{"compound": "amorphous SiO2 with 4.1 OH/nm²", "system": "reaction O-[C3H9Si]* + HfI4 → O-HfI3* + [C3H9Si]I at a full inhibitor layer of (dimethylamino)trimethylsilane (bound by SiMe3(NMe2) + H* → SiC3H9* + C2H7N; 2.8 per nm²), 1.45 nm² cell, gas at 10 Pa", "method": "transition-state theory on rev-vdW-DF2//r2SCAN+rVV10", "remark": "not checked against measurements; one patch of a glass that a learned potential made; the slab has a lower form; with estimated vibrations", "decadic logarithm of the rate coefficient in s⁻¹ for reaction out of the adsorbed state at 250 °C": -6.8}
{"compound": "amorphous Si3N4 with surface densities of 4.3 NH2 and 4.3 NH per nm²", "system": "reaction N-H* + MoCl5 → N-MoCl4* + HCl at a full inhibitor layer of benzenethiol (bound by PhSH + NH2* → C6H5S* + NH3; 3.4 per nm²), 1.16 nm² cell, gas at 10 Pa", "method": "transition-state theory on HSE06-D3(BJ)//r2SCAN+rVV10", "remark": "not checked against measurements; its edge-sharing tetrahedra may be unusually reactive; one patch of a glass that a learned potential made; the slab has a lower form; with estimated vibrations", "decadic logarithm of the rate coefficient in s⁻¹ for reaction out of the adsorbed state at 400 °C": -8.3}
{"compound": "amorphous Al2O3 with 7.2 OH/nm²", "system": "reaction O-H* + Ru(EtCp)2 → O-Ru(EtCp)* + EtCpH (Ru(EtCp)2 = bis(ethylcyclopentadienyl)ruthenium) at a full inhibitor layer of aniline (bound by aniline + OH* → C6H6N* + H2O; 4.5 per nm²), less one molecule per cell,, 1.11 nm² cell, gas at 10 Pa", "method": "transition-state theory on HSE06-D3(BJ)//r2SCAN+rVV10", "remark": "not checked against measurements; a surface atom is drawn up, over an unknown barrier; crowded by its periodic images; from a constrained structure, not a true saddle; one patch of a glass that a learned potential made; the slab has a lower form; with estimated vibrations", "decadic logarithm of the rate coefficient in s⁻¹ for reaction out of the adsorbed state at 250 °C": -36.4}
{"compound": "amorphous HfO2 with 6.7 OH/nm²", "system": "reaction O-H* + HfCp2Cl2 → O-Hf(C5H5)2Cl* + HCl (HfCp2Cl2 = dichlorobis(cyclopentadienyl)hafnium) at a full inhibitor layer of aniline (bound by aniline + OH* → C6H6N* + H2O; 4.2 per nm²), 1.19 nm² cell, gas at 10 Pa", "method": "transition-state theory on rev-vdW-DF2//r2SCAN+rVV10", "remark": "not checked against measurements; from a constrained structure, not a true saddle; one patch of a glass that a learned potential made; with estimated vibrations", "decadic logarithm of the rate coefficient in s⁻¹ for reaction out of the adsorbed state at 250 °C": -31.3}
{"compound": "bare Ru(0001)", "system": "reaction AlMe3 → C3H8Al* + H* (by C-H scission; AlMe3 = trimethylaluminium) at a full inhibitor layer of (dimethylamino)trimethylsilane (bound by SiMe3(NMe2) → SiC5H14N* + ½ H2; 1.9 per nm²), 1.57 nm² cell, gas at 10 Pa", "method": "transition-state theory on rev-vdW-DF2//r2SCAN+rVV10", "remark": "not checked against measurements; from a constrained structure, not a true saddle; the inhibitors move aside, over an unknown barrier; the top may be a constrained point on the way into the layer; with estimated vibrations", "decadic logarithm of the rate coefficient in s⁻¹ for reaction out of the adsorbed state at 250 °C": 6.7}